Simulation summary

We ran PET-OMAD-S (machine-learned potential) on delafossite silver gallate in R-3m and found that its arithmetic mean of the Voigt and Reuss shear moduli is 45.75 GPa, its E<sub>Hill</sub> is 124.4 GPa, its max. Γ phonon freq. (computed cell) is 639.8 1/cm and its Hill-averaged Poisson ratio is 0.359.

We ran PET-OMat-S (machine-learned potential) on Mn<sub>2</sub>FeSi in Pmmm and found that its arithmetic mean of the Voigt and Reuss shear moduli is 118.5 GPa, its E<sub>Hill</sub> is 301.3 GPa, its Hill-averaged Poisson ratio is 0.271, its isotropic aggregate V<sub>P</sub> is 7.166 km/s, its S-wave velocity of the polycrystalline material is 4.016 km/s and its Θ<sub>D</sub> (elastic) is 599.3 K.

When Pb<sub>5</sub>Sn<sub>3</sub> in R3m is calculated with SevenNet-l3i5 (machine-learned potential), the arithmetic mean of the Voigt and Reuss shear moduli is 2.58 GPa, the E<sub>Hill</sub> is 7.51 GPa, the elastic stiffness constant C<sub>11</sub> is 30.21 GPa, the elastic stiffness constant C<sub>12</sub> is 27.05 GPa, the elastic stiffness constant C<sub>13</sub> is 29.12 GPa and the elastic stiffness constant C<sub>33</sub> is 39.73 GPa.

We ran PET-OMat-S (machine-learned potential) on KTlS in P3m1 and found that its arithmetic mean of the Voigt and Reuss shear moduli is 6.11 GPa, its E<sub>Hill</sub> is 15.63 GPa, its elastic stiffness constant C<sub>11</sub> is 21.85 GPa, its elastic stiffness constant C<sub>12</sub> is 7.91 GPa, its elastic stiffness constant C<sub>13</sub> is 6.79 GPa and its elastic stiffness constant C<sub>33</sub> is 19.60 GPa.

When ordered CdS<sub>0.625</sub>Te<sub>0.375</sub> in P3m1 is calculated with PET-MAD-S 1.6 (machine-learned potential), the arithmetic mean of the Voigt and Reuss shear moduli is 15.16 GPa, the E<sub>Hill</sub> is 41.30 GPa, the elastic stiffness constant C<sub>11</sub> is 72.31 GPa, the elastic stiffness constant C<sub>12</sub> is 41.17 GPa, the elastic stiffness constant C<sub>13</sub> is 36.42 GPa and the elastic stiffness constant C<sub>33</sub> is 76.93 GPa.

We ran DFT (PBEsol) on Cu2InGaO4 in P-6m2 and found that its arithmetic mean of the Voigt and Reuss shear moduli is 44.02 GPa, its E<sub>Hill</sub> is 120.0 GPa, its elastic stiffness constant C<sub>11</sub> is 188.1 GPa, its elastic stiffness constant C<sub>12</sub> is 86.78 GPa and its elastic stiffness constant C<sub>13</sub> is 111.9 GPa.

When BaSrAsI in R3m is calculated with PET-OMat-S (machine-learned potential), the arithmetic mean of the Voigt and Reuss shear moduli is 14.04 GPa, the E<sub>Hill</sub> is 35.11 GPa, the elastic stiffness constant C<sub>11</sub> is 46.59 GPa, the elastic stiffness constant C<sub>12</sub> is 13.40 GPa, the elastic stiffness constant C<sub>13</sub> is 14.23 GPa and the elastic stiffness constant C<sub>33</sub> is 35.69 GPa.

When Ta3Nb3As3SbP2 in C2 is calculated with PET-OMat-S (machine-learned potential), the arithmetic mean of the Voigt and Reuss shear moduli is 87.45 GPa, the E<sub>Hill</sub> is 223.3 GPa, the max. Γ phonon freq. (computed cell) is 348.9 1/cm, the mixing energy relative to TaNbAsP and TaNbAsSb in the Imm2 structure is 46.30 meV/atom, the Hill-averaged Poisson ratio is 0.277 and the isotropic aggregate V<sub>P</sub> is 5.443 km/s.

When ordered In<sub>0.5</sub>Ga<sub>0.5</sub>S<sub>0.75</sub>Se<sub>0.25</sub> in P3m1 is calculated with PET-MAD-S 1.6+D3(BJ) (machine-learned potential), the arithmetic mean of the Voigt and Reuss shear moduli is 18.59 GPa, the E<sub>Hill</sub> is 47.07 GPa, the elastic stiffness constant C<sub>11</sub> is 90.86 GPa, the elastic stiffness constant C<sub>12</sub> is 29.93 GPa, the elastic stiffness constant C<sub>13</sub> is 11.65 GPa and the elastic stiffness constant C<sub>33</sub> is 41.98 GPa.

We ran DFT (PBEsol) on ordered Cd<sub>0.2</sub>Hg<sub>0.4</sub>Zn<sub>0.4</sub>Se in I-4m2 and found that its arithmetic mean of the Voigt and Reuss shear moduli is 18.59 GPa, its E<sub>Hill</sub> is 50.25 GPa, its elastic stiffness constant C<sub>11</sub> is 85.54 GPa, its elastic stiffness constant C<sub>12</sub> is 33.07 GPa, its elastic stiffness constant C<sub>13</sub> is 49.35 GPa and its elastic stiffness constant C<sub>33</sub> is 72.86 GPa.

We ran DFT (PBEsol) on Rb2LiIrCl6 in I4/m and found that its arithmetic mean of the Voigt and Reuss shear moduli is 9.33 GPa, its E<sub>Hill</sub> is 25.13 GPa, its elastic stiffness constant C<sub>11</sub> is 44.67 GPa, its elastic stiffness constant C<sub>12</sub> is 13.93 GPa and its elastic stiffness constant C<sub>13</sub> is 24.23 GPa.

We ran DFT (PBEsol) on CaAlGeH in P3m1 and found that its arithmetic mean of the Voigt and Reuss shear moduli is 40.70 GPa, its E<sub>Hill</sub> is 97.87 GPa, its elastic stiffness constant C<sub>11</sub> is 149.6 GPa, its elastic stiffness constant C<sub>12</sub> is 47.09 GPa and its elastic stiffness constant C<sub>13</sub> is 24.85 GPa.

We ran PET-MAD-S 1.6 (machine-learned potential) on InCu4Sn in F-43m and found that its arithmetic mean of the Voigt and Reuss shear moduli is 30.50 GPa, its E<sub>Hill</sub> is 82.77 GPa, its elastic stiffness constant C<sub>11</sub> is 120.3 GPa, its elastic stiffness constant C<sub>12</sub> is 84.52 GPa, its elastic stiffness constant C<sub>44</sub> is 43.63 GPa and its Hill-averaged Poisson ratio is 0.357.

We ran SevenNet-l3i5 (machine-learned potential) on AgCu2SbTe4 in I-42m and found that its arithmetic mean of the Voigt and Reuss shear moduli is 10.90 GPa, its E<sub>Hill</sub> is 30.15 GPa, its elastic stiffness constant C<sub>11</sub> is 50.46 GPa, its elastic stiffness constant C<sub>12</sub> is 38.22 GPa, its elastic stiffness constant C<sub>13</sub> is 38.99 GPa and its elastic stiffness constant C<sub>33</sub> is 56.81 GPa.

When PbSn<sub>2</sub>Te<sub>3</sub> in P-3m1 is calculated with DFT (PBEsol), the arithmetic mean of the Voigt and Reuss shear moduli is 30.13 GPa, the E<sub>Hill</sub> is 74.31 GPa, the elastic stiffness constant C<sub>11</sub> is 84.94 GPa, the elastic stiffness constant C<sub>12</sub> is 18.64 GPa, the elastic stiffness constant C<sub>13</sub> is 35.36 GPa and the elastic stiffness constant C<sub>33</sub> is 69.23 GPa.

Measurements on SrF2 (Fm-3m) find a shear modulus of 35 GPa, a Young's modulus of 85 GPa (single crystal), a C11 of 123.5 GPa (fluorite, single crystal, 300 K, ultrasonic), a C12 of 44 GPa (single crystal), a C44 of 31.28 GPa (fluorite, single crystal, 300 K, ultrasonic) and a Poisson's ratio of 0.29 (cubic, polycrystal, 293 K). When cubic strontium difluoride in Fm-3m (initial structure: fluorite) is calculated with DFT (PBEsol), the arithmetic mean of the Voigt and Reuss shear moduli is 34.45 GPa, the E<sub>Hill</sub> is 89.39 GPa, the elastic stiffness constant C<sub>11</sub> is 125.5 GPa, the elastic stiffness constant C<sub>12</sub> is 47.65 GPa, the elastic stiffness constant C<sub>44</sub> is 31.74 GPa and the Hill-averaged Poisson ratio is 0.298.

We ran PET-OMat-S (machine-learned potential) on Zr<sub>5</sub>VC<sub>6</sub> in P-3m1 and found that its arithmetic mean of the Voigt and Reuss shear moduli is 160.2 GPa, its E<sub>Hill</sub> is 387.2 GPa, its elastic stiffness constant C<sub>11</sub> is 431.6 GPa, its elastic stiffness constant C<sub>12</sub> is 117.8 GPa, its elastic stiffness constant C<sub>13</sub> is 119.0 GPa and its elastic stiffness constant C<sub>33</sub> is 417.2 GPa.

When barium molybdate(VI) in Cmcm is calculated with DFT (r2SCAN), the arithmetic mean of the Voigt and Reuss shear moduli is 13.62 GPa, the E<sub>Hill</sub> is 36.79 GPa, the Hill-averaged Poisson ratio is 0.350, the isotropic aggregate V<sub>P</sub> is 3.702 km/s and the S-wave velocity of the polycrystalline material is 1.777 km/s.

When Ti<sub>4</sub>InC<sub>2</sub>S in P-6m2 is calculated with SevenNet-l3i5 (machine-learned potential), the arithmetic mean of the Voigt and Reuss shear moduli is 74.94 GPa, the E<sub>Hill</sub> is 192.2 GPa, the elastic stiffness constant C<sub>11</sub> is 262.4 GPa, the elastic stiffness constant C<sub>12</sub> is 97.65 GPa, the elastic stiffness constant C<sub>13</sub> is 88.98 GPa and the elastic stiffness constant C<sub>33</sub> is 250.2 GPa.

We ran PET-MAD-S 1.6 (machine-learned potential) on GaAl<sub>4</sub>BP<sub>6</sub> in Cm and found that its arithmetic mean of the Voigt and Reuss shear moduli is 55.20 GPa, its E<sub>Hill</sub> is 137.3 GPa, its Hill-averaged Poisson ratio is 0.244, its H<sub>V</sub> (empirical estimate) is 8.334 GPa, its isotropic aggregate V<sub>P</sub> is 7.725 km/s and its S-wave velocity of the polycrystalline material is 4.498 km/s.

When La<sub>3</sub>Tl<sub>3</sub>Se<sub>2</sub>STe<sub>3</sub> in Cm is calculated with MACE-MPA-0 (machine-learned potential), the arithmetic mean of the Voigt and Reuss shear moduli is 15.14 GPa, the E<sub>Hill</sub> is 38.51 GPa, the max. Γ phonon freq. (computed cell) is 193.0 1/cm, the mixing energy relative to LaTlSeTe and LaTlSTe in the R3m structure is -1.563 meV/atom, the Hill-averaged Poisson ratio is 0.272 and the isotropic aggregate V<sub>P</sub> is 2.781 km/s.

When CdHg3Se2Te2 in Cmm2 is calculated with DFT (PBEsol), the arithmetic mean of the Voigt and Reuss shear moduli is 13.59 GPa, the E<sub>Hill</sub> is 37.09 GPa, the Hill-averaged Poisson ratio is 0.365, the isotropic aggregate V<sub>P</sub> is 2.929 km/s, the S-wave velocity of the polycrystalline material is 1.352 km/s and the Θ<sub>D</sub> (elastic) is 143.6 K.

We ran PET-MAD-S 1.6 (machine-learned potential) on BaCuIn in P-6m2 and found that its arithmetic mean of the Voigt and Reuss shear moduli is 8.33 GPa, its E<sub>Hill</sub> is 23.25 GPa, its elastic stiffness constant C<sub>11</sub> is 50.64 GPa, its elastic stiffness constant C<sub>12</sub> is 42.60 GPa, its elastic stiffness constant C<sub>13</sub> is 30.77 GPa and its elastic stiffness constant C<sub>33</sub> is 38.77 GPa.

When GaVO4 in I-4 is calculated with DFT (PBEsol), the arithmetic mean of the Voigt and Reuss shear moduli is 8.05 GPa, the E<sub>Hill</sub> is 18.49 GPa, the elastic stiffness constant C<sub>11</sub> is 31.21 GPa, the elastic stiffness constant C<sub>12</sub> is -16.00 GPa and the elastic stiffness constant C<sub>13</sub> is 5.87 GPa.